Calculated properties

At the r2SCAN+rVV10 level, rhodium-site gold (next to 7 Mg, 6 Rh and 1 V) in Mg3VRh4 in R-3m, #166 (1 of 16 replaced) shows a N(E) within ~0.4 eV of EF of 0.412 states/eV per atom.

According to v2-sregTM, neutral titanium on the iridium site in TiIr2Ga in P4/mmm, #123 (supercell of 32 atoms) has a N(E) within ~0.4 eV of EF of 0.508 states/eV per atom.

At the PBEsol level, Nb3Se in Pm-3n, #223 shows a N(E) within ~0.4 eV of EF of 0.543 states/eV per atom, a GH of 83.39 GPa, an aggregate Young's modulus Y (VRH) of 216.8 GPa, a C11 of 291.4 GPa, a C12 of 125.5 GPa and a C44 of 83.67 GPa.

According to r2SCAN+SOC, molybdenum-site rhenium (next to 8 W) in TaW3Mo4 in Pmmm, #47 (1 of 16 replaced) has a N(E) within ~0.4 eV of EF of 0.429 states/eV per atom.